Formula; Symmetry; Method; ΔE_ads of undissociated H2 at the RPBE level [eV]
Cu4Sn4Y3(110) surface; Immm, No. 71; RPBE; -0.11